DFT results

crystal	space group	case	functional	remark	result
4H-SiC	P63mc	Cu on Si's site, on the 2b site with 4 C neighbours at a mean 1.89 Å	DD-RSH-CAM	this method missed its lab check on levels	zero-phonon line energy E_ZPL for capture of a hole by the defect with charge -2 1.69 eV; relaxation energy for hole capture in charge state -2 0.35 eV; mean energy of the phonons coupled to hole capture by a centre of charge -2 76 meV; Huang–Rhys factor S (lower bound, hole capture, q = -2) 4.7; classical activation barrier to radiationless hole capture at a centre of charge -2 1.26 eV; PL band maximum ħω_max for radiative capture of a VBM hole in charge state -2 1.34 eV
cubic BAs	F-43m	interstitial C	r2SCAN with HSE06 band edges	a lower state may be missing	ZPL of the conduction-band-to-defect transition (initial charge state +1) 1.06 eV
triclinic hafnium zirconate (HfZrO₄)	P1̄, triclinic	Cuᵢ, ordered alloy	r2SCAN with HSE06 band edges	a lower state may be missing	ZPL of the conduction-band-to-defect transition (initial charge state +2) 3.06 eV; Franck-Condon shift d_FC for capture of an electron by a center of charge +2 1.35 eV; mean phonon energy of the q → q − 1 electron-capture transition with q = +2 54 meV; classical NMP barrier (e⁻ capture, initial charge state +2) 0.55 eV; full width at half maximum of the emission band at 300 K for electron capture at charge +2 0.72 eV
orthorhombic silicon carbodiimide nitride (Si₂CN₄)	Aea2, orthorhombic	Clᵢ	DD-RSH-CAM	a lower state may be missing; this method missed its lab check on levels	ZPL of the conduction-band-to-defect transition (initial charge state 0) 4.76 eV; Franck-Condon shift d_FC for capture of an electron by a center of charge 0 1.38 eV; mean phonon energy of the q → q − 1 electron-capture transition with q = 0 77 meV; classical NMP barrier (e⁻ capture, initial charge state 0) 2.05 eV; vertical emission energy for radiative electron capture by the 0 state 3.37 eV; full width at half maximum of the emission band at 300 K for electron capture at charge 0 0.81 eV
alpha-aluminum(III) oxide	-	Hf(Al)	HSE06	this method missed its lab check on levels	zero-phonon line energy E_ZPL for capture of a hole by the defect with charge 0 6.76 eV; relaxation energy for hole capture in charge state 0 1.06 eV; mean energy of the phonons coupled to hole capture by a centre of charge 0 90 meV; Huang–Rhys factor S (lower bound, hole capture, q = 0) 11.8; classical activation barrier to radiationless hole capture at a centre of charge 0 7.65 eV; PL band maximum ħω_max for radiative capture of a VBM hole in charge state 0 5.70 eV
zinc-blende CdS	F-43m	interstitial P	r2SCAN with HSE06 band edges	a lower state may be missing; a charge may not be stable	ZPL of the conduction-band-to-defect transition (initial charge state +2) 1.24 eV; Franck-Condon shift d_FC for capture of an electron by a center of charge +2 0.75 eV; full width at half maximum of the emission band at 300 K for electron capture at charge +2 0.48 eV
cubic yttrium sesquioxide	-	Ce(Y), substitutional site 8a, coordination number 6 with O ligands, mean bond length at the site 2.28 Å	DD-RSH-CAM	not checked against measurements	zero-phonon line energy E_ZPL for capture of a hole by the defect with charge 0 4.14 eV; relaxation energy for hole capture in charge state 0 1.44 eV; mean energy of the phonons coupled to hole capture by a centre of charge 0 66 meV; Huang–Rhys factor S (lower bound, hole capture, q = 0) 21.7; classical activation barrier to radiationless hole capture at a centre of charge 0 1.27 eV; PL band maximum ħω_max for radiative capture of a VBM hole in charge state 0 2.70 eV
2H-moly disulfide	-	Bi(Mo)	HSE06	this method missed its lab check on levels	ZPL of the conduction-band-to-defect transition (initial charge state 0) 0.99 eV; Franck-Condon shift d_FC for capture of an electron by a center of charge 0 0.03 eV; vertical emission energy for radiative electron capture by the 0 state 0.96 eV; full width at half maximum of the emission band at 300 K for electron capture at charge 0 0.09 eV
zeta-diniobium pentoxide	-	Cr(Nb)	r2SCAN with HSE06 band edges	a charge may not be stable; this method missed its lab check on levels	zero-phonon line energy E_ZPL for capture of a hole by the defect with charge -1 2.24 eV; relaxation energy for hole capture in charge state -1 0.79 eV; mean energy of the phonons coupled to hole capture by a centre of charge -1 77 meV; Huang–Rhys factor S (lower bound, hole capture, q = -1) 10.3; classical activation barrier to radiationless hole capture at a centre of charge -1 0.67 eV; 300 K emission peak width (FWHM) for capture of a VBM hole by the -1 charge state 0.61 eV
h-boron nitride	-	Siᵢ	r2SCAN+rVV10 with HSE06 band edges	a lower state may be missing	ZPL of the conduction-band-to-defect transition (initial charge state +1) 2.93 eV; Franck-Condon shift d_FC for capture of an electron by a center of charge +1 1.40 eV; mean phonon energy of the q → q − 1 electron-capture transition with q = +1 57 meV; classical NMP barrier (e⁻ capture, initial charge state +1) 0.42 eV; full width at half maximum of the emission band at 300 K for electron capture at charge +1 0.74 eV
sinoite (disilicon dinitride oxide)	-	As(O)	DD-RSH-CAM	this method missed its lab check on levels	zero-phonon line energy E_ZPL for capture of a hole by the defect with charge -1 4.23 eV; relaxation energy for hole capture in charge state -1 0.77 eV; mean energy of the phonons coupled to hole capture by a centre of charge -1 88 meV; classical activation barrier to radiationless hole capture at a centre of charge -1 3.87 eV; PL band maximum ħω_max for radiative capture of a VBM hole in charge state -1 3.46 eV; 300 K emission peak width (FWHM) for capture of a VBM hole by the -1 charge state 0.63 eV
C-type dysprosium sesquioxide	-	Wᵢ	r2SCAN with HSE06 band edges	a lower state may be missing; an unsure finite-size correction; a charge may not be stable	zero-phonon line energy E_ZPL for capture of a hole by the defect with charge +2 3.13 eV; relaxation energy for hole capture in charge state +2 0.85 eV; mean energy of the phonons coupled to hole capture by a centre of charge +2 56 meV; Huang–Rhys factor S (lower bound, hole capture, q = +2) 15.2; classical activation barrier to radiationless hole capture at a centre of charge +2 1.52 eV; 300 K emission peak width (FWHM) for capture of a VBM hole by the +2 charge state 0.58 eV
zinc-blende AlAs	F-43m	interstitial Mo	r2SCAN with HSE06 band edges	a lower state may be missing	ZPL of the conduction-band-to-defect transition (initial charge state +1) 1.05 eV; Franck-Condon shift d_FC for capture of an electron by a center of charge +1 0.17 eV; mean phonon energy of the q → q − 1 electron-capture transition with q = +1 41 meV; lower bound on the Huang–Rhys factor S for electron capture in charge state +1 4.3; classical NMP barrier (e⁻ capture, initial charge state +1) 1.10 eV; full width at half maximum of the emission band at 300 K for electron capture at charge +1 0.24 eV
monoclinic Al₇GaN₈	Cm, monoclinic	La(Ga), ordered alloy	HSE06	-	ZPL of the conduction-band-to-defect transition (initial charge state +1) 4.61 eV; Franck-Condon shift d_FC for capture of an electron by a center of charge +1 0.75 eV; mean phonon energy of the q → q − 1 electron-capture transition with q = +1 70 meV; lower bound on the Huang–Rhys factor S for electron capture in charge state +1 10.7; classical NMP barrier (e⁻ capture, initial charge state +1) 4.96 eV; vertical emission energy for radiative electron capture by the +1 state 3.86 eV
α-gallium sesquioxide	-	Cuᵢ	DD-RSH-CAM	a lower state may be missing; this method missed its lab check on levels	ZPL of the conduction-band-to-defect transition (initial charge state +3) 4.24 eV; Franck-Condon shift d_FC for capture of an electron by a center of charge +3 1.33 eV; mean phonon energy of the q → q − 1 electron-capture transition with q = +3 75 meV; lower bound on the Huang–Rhys factor S for electron capture in charge state +3 17.6; classical NMP barrier (e⁻ capture, initial charge state +3) 1.60 eV; vertical emission energy for radiative electron capture by the +3 state 2.92 eV
monoclinic hafnium(IV) oxide	P2₁/c, monoclinic	Se(O), Wyckoff 4e, neighbour shell 3 × Hf + 1 × O, d_avg = 2.19 Å	r2SCAN with HSE06 band edges	-	ZPL of the conduction-band-to-defect transition (initial charge state +2) 3.29 eV; Franck-Condon shift d_FC for capture of an electron by a center of charge +2 2.25 eV; full width at half maximum of the emission band at 300 K for electron capture at charge +2 0.90 eV